Computed values

r2SCAN+rVV10 predicts that the reaction N-H* + MoCl5 → N-MoCl4* + HCl on NH2-terminated α-cristobalite SiO2(101) (4.9 NH2/nm²) (supercell area of 1.63 nm²) (remark: the slab has a lower form; the surface is metastable, as it has a lower form) has a length of the new Mo-N bond in the product of 1.82 Å.
r2SCAN+rVV10 predicts that the reaction N-H* + MoO2Cl2 → N-MoO2Cl* + HCl (first ligand exchange) on GaN(10-10), with one NH2 on each top Ga and one H on each top N (0.99 nm² cell) has a length of the new Mo-N bond in the product of 1.92 Å.